Simulation summary

Calculations on BiInAg9Au [Amm2, no. 38] with DFT-PBEsol yield a density of states within about 0.4 eV of the Fermi level of 0.280 states/eV per atom.

With DFT-PBE, we obtain for the (11-20) Al4CuPt surface [R-3m, no. 166] (film 4.1 angstroms in thickness) a density of states within about 0.2 eV of the Fermi level of 0.608 states/eV per atom.

With DFT-PBE, we obtain for a neutral P vacancy (4-fold site) in β-tungsten diphosphide (36-atom supercell) a density of states within about 0.4 eV of the Fermi level of 0.332 states/eV per atom.

Calculations on a neutral Te vacancy (site 1 of 8) in Ge2BiSb3Te8 [P1, no. 1] (vs. pure elements, 28 atoms/cell) with DFT-PBEsol yield a formation energy of 0.67 eV.